* O10 Ta3 V1 in Pm, monoclinic: MACE-MPA-0 (machine-learned potential) (remark: without LO-TO splitting) highest-frequency Γ mode without LO–TO splitting 900 cm-1